Computed values

We ran r2SCAN on double perovskite MgNd2TiO6 and found that its highest spin moment of any atom is 2.668 μ_B. When Ti2W in P21/m, monoclinic is calculated with r2SCAN, the cell volume per atom is 16.5 Å3/atom. When Hf substituting for Sr in BaSr2Pd in Cmcm (1 in 12) is calculated with r2SCAN, the average distance from the dopant site to its 2 nearest neighbors is 2.577 Å and the change in cell volume per atom is -0.224 %. When neutral antimony on the bismuth site (Sb_Bi) (site 1 of 3) in Bi5Sb7 in Cm, monoclinic (36-atom cell, Bi-rich) is calculated with SevenNet-0+D3(BJ) (machine-learned potential), the formation energy E_f is 0.00 eV. When Nb4V2C3(10-10) in P31m, trigonal (4.6 Å film) is calculated with r2SCAN, the density of states within about 0.2 eV of the Fermi energy is 0.905 states/eV per atom. When A15 V3Pt is calculated with HSE06, the density of states within about 0.4 eV of the Fermi energy is 0.778 states/eV per atom, the Hill-averaged shear modulus GH is 121.1 GPa, the Hill Young's modulus EH is 312.6 GPa, the stiffness matrix element C11 is 468.1 GPa, the stiffness matrix element C12 is 139.0 GPa and the stiffness matrix element C44 is 98.47 GPa. We ran r2SCAN on Sc2RhGa3 in P63/mmc, hexagonal (remark: doubtful: the average over energy may be far from the value at the Fermi level itself, and can even change the other way) and found that its density of states within about 0.4 eV of the Fermi energy is 0.544 states/eV per atom. When Ga substituting for Sn in Cu10Sn3 in P63/m (1 in 6) is calculated with r2SCAN (remark: doubtful), the density of states within about 0.4 eV of the Fermi energy is 0.214 states/eV per atom. We ran r2SCAN on body-centered cubic strontium(111) (13.5 Å film) and found that its work function φ is 2.48 eV. In experiments on Sr (Fm-3m), the work function is 2.76 eV. We ran PET-MAD-S 1.6 (machine-learned potential) on Pd8SnPb3 in Pm, monoclinic and found that its cell volume per atom is 17.8 Å3/atom. When a neutral Mg vacancy in MgFeAlO4 in Imma (28-atom cell) is calculated with TASK, the net magnetic moment of the simulation cell (spin only) is 0.000 μ_B and the highest spin moment of any atom is 4.144 μ_B. When Y2PdGa(110) in P4/mmm, tetragonal (9.9 Å film) is calculated with PBEsol (remark: doubtful), the density of states within about 0.2 eV of the Fermi energy is 0.688 states/eV per atom.